First-principles data

ordered FrTlI1.5Br0.5 (Pm) by r2SCAN meta-GGA → volume 50.3 Å³/atom
Ba6MgZnO8 (R32) by rigid-ion Morse (force field) → transverse speed of sound in a polycrystal 2.296 km/s, elastic Debye temperature 285.9 K
barium tin arsenide BaSnAs (P2_1/m) by r2SCAN meta-GGA → formation energy -0.75 eV/atom
CaCdCu4O6 (Pmm2) by PBEsol+DMFT → largest lasting moment of a d shell in the paramagnet 0.833 μB, largest instantaneous moment of a d shell 0.935 μB
lithium iron bromide LiFeBr4 (I-4) by DFT (PBEsol) (remark: without LO-TO splitting) → highest zone-center phonon frequency 304 cm-1
tungsten oxide WO3 (P2_1/c), +3.6% shear strain between [001] and [010] by r2SCAN meta-GGA (remark: doubtful: two programs disagree under PBEsol) → mean distance to the nearest neighbour 1.788 Å, shortest distance from O to its first shell of neighbours 1.751 Å
MgHg4S4Se (R3m) by r2SCAN meta-GGA → theoretical band gap 0.20 eV
FeCo4Mn intermetallic (P6/mmm), -2.4% uniaxial strain along [0001] by DFT (PBEsol) (remark: doubtful) → lattice constant a 3.914 Å, lattice constant c 4.726 Å, density 9.178 g/cm³, mean distance to the nearest neighbour 2.294 Å, shortest distance from Mn to its first shell of neighbours 2.363 Å, longest distance from Mn to its first shell of neighbours 2.558 Å
KRbMg2As2 (P4mm) by PET-OMAD-S (machine-learned potential) → formation energy -0.67 eV/atom
ordered Al0.5In0.5P0.5As0.25Sb0.25 (P1) by PET-OMat-S (machine-learned potential) → volume 26.2 Å³/atom
Ba2NH (P-3m1) by PET-MAD-S 1.6 (machine-learned potential) → lowest optical phonon at the zone centre (negative if imaginary) 74.43 cm⁻¹
Sr3Sc2O5S (P4/mmm) by HSE06+BSE → refractive index at 589 nm with excitons 2.169
InSn (Pmmn) by PET-MAD-S 1.6 (machine-learned potential) → volume 26.4 Å³/atom
LiBrF4 (I-4) by r2SCAN+D3(BJ)-ATM → volume 14.6 Å³/atom
aluminum scandium oxide AlScO3 (P2_1/m) by DFT (PBEsol) (remark: without LO-TO splitting) → highest zone-center phonon frequency 843 cm-1
Ni7Cu intermetallic (Fm-3m) by HSE06 hybrid DFT (remark: without LO-TO splitting) → highest zone-center phonon frequency 290 cm-1